crystal & symmetry & method & atomic volume [Å³ per atom] \\
\hline
Ti$_3$MoAl$_2$ & P$\bar{3}$m1, No. 164 & EAM (force field) & 17.7 \\